DFT results

PBEsol gives Ge incorporated on the P sublattice (site 4 of 5) in In4Al2NP5 [Pm] (1-in-10 replacement) (remark: doubtful: the moment doesn't fit the electron count, so bands are partly filled on this k-mesh) a calculated occupied-unoccupied gap of 0.000 eV.
r2SCAN+rVV10 predicts that a neutral Zr vacancy in Sc2PbZrO6 [R3] (70-atom cell) has a calculated occupied-unoccupied gap of 1.452 eV.
r2SCAN gives Li incorporated on the Mo sublattice in 2H-molybdenum disulphide (1-in-8 replacement) (remark: doubtful: the moment doesn't fit the electron count, so bands are partly filled on this k-mesh) a calculated occupied-unoccupied gap of 0.000 eV.
HSE06 gives a neutral Cu vacancy (site 1 of 2) in AgCu2BiF8 [I-4] (24-atom cell) a calculated occupied-unoccupied gap of 2.409 eV, a total magnetization of the cell of 3 Bohr magnetons and a largest single-site spin moment (m_max) of 0.830 Bohr magnetons.